Computed values

Q: What does RPBE give for boron atom occupying an interstitial hole at the (101) twin grain boundary in MnP-type NiSi (Γ = 1/1.01 atoms/nm²) (remark: not checked against measurements)?
A: The segregation energy from an interstitial site in bulk NiSi (negative if bound) (most stable site) is -1.91 eV.

Task: estimate the PBEsol result for interstitial H at the coincidence interface of Pnma NiSi(010) with Ta-terminated WC-type TaN(0001) (one solute atom per 1.42 nm², with TaN strained 3.5% and -3% to fit a 5:19 surface-cell match at 7.4° rotation) (remark: not checked against measurements; an idealized interface, with no sites tried inside the TaN).
Answer: segregation energy from an interstitial site in bulk NiSi (negative if bound) (most stable site) -1.21 eV

Q: What does r2SCAN+rVV10 give for interstitial H at the coincidence interface of Pnma NiSi(010) with two sheets of graphene (one solute atom in 1.13 nm², cells matched 4:21 at the surfaces, in-plane twist 12.6°, graphene strains 2.4% and 1%) (remark: not checked against measurements; an idealized interface, with no sites tried inside the graphene)?
A: The segregation energy from an interstitial site in bulk NiSi (negative if bound) (most stable site) is -1.59 eV.